## Mo<sub>2</sub>Al<sub>3</sub>Si (space group C2)
r²SCAN results
shear modulus: 90 GPa
modulus of elasticity: 229 GPa

## (0001)-oriented D019 lanthanum trialuminide surface
r²SCAN results
E<sub>vac</sub> − E<sub>F</sub>: 3.35 eV

## (100)-oriented In<sub>2</sub>GeS<sub>4</sub> surface (space group C2/m)
r²SCAN results
surface energy per unit area: 0.07 J/m^2

## Yb<sub>2</sub>Pa<sub>2</sub>O<sub>7</sub> (space group Fd-3m)
r²SCAN results
bulk elastic modulus: 115 GPa

## LuCu<sub>3</sub>O<sub>6</sub> (space group C2/m)
r2SCAN+U+rVV10 results
formation energy per atom: -1.38 eV/atom

## ZnSiP<sub>2</sub> (zinc silicon phosphide) (space group Pca2<sub>1</sub>)
HSE06 results
calculated bandgap: 2.18 eV
lab value: ZnSiP2 (chalcopyrite, I-42d): band gap 2.1 eV

## ScNbN2 (space group P63/mmc)
HSEsol results
volume: 10.4 Å3/atom

## Ta2NiS6 (space group Cc)
r2SCAN+rVV10 results
sliding energy barrier: 0.60 meV/Å²
sliding energy barrier (higher value if there are two interlayer gaps): 0.60 meV/Å²